DFT results

at 0 K, the Pockels tensor gives rhombohedral NaZnNb3O9 [R-3, No. 148] a largest clamped Pockels coefficient r of 0.00 pm/V, a largest clamped n³r over the permittivity along the field of 0.00 pm/V and a clamped n³r in the best direction of 0.0 pm/V. HSE06 with spin-orbit coupling gives orthorhombic Na2NiAs2 [Cmcm, No. 63] a theoretical band gap of 0.7 eV. r2SCAN predicts that rhombohedral LuInS2 [R-3m, No. 166] has an electronic permittivity of 7.96. HSE06+D3 predicts that orthorhombic NaCdP [Pnma, No. 62] has a net magnetic moment of 0.0 μB/atom. r2SCAN predicts that rhombohedral Li5As2 [R-3m, No. 166] has a net magnetic moment of 0.0 μB/atom. r2SCAN predicts that LaSbO [P4/nmm] has a volume of 24 Å³/atom. r2SCAN+rVV10 gives orthorhombic KAlSiS4 [I222, No. 23] a bulk modulus of 22 GPa. HSE06 predicts that orthorhombic HgAu2I4 [C222, No. 21] has a theoretical least direct gap of 1.62 eV. HSE06 predicts that rhombohedral TlY2GaS4 [R-3m, No. 166] has a volume of 25 Å³/atom. r2SCAN predicts that orthorhombic CaPdHg2In2 [Pmma, No. 51] has a volume of 23 Å³/atom. HSE06 predicts that benitoite-type KZnP3O9 has a theoretical least direct gap of 6.91 eV. r2SCAN+rVV10 gives rhombohedral Ba2Ag2Te3 [R-3m, No. 166] a net magnetic moment of 0.0 μB/atom.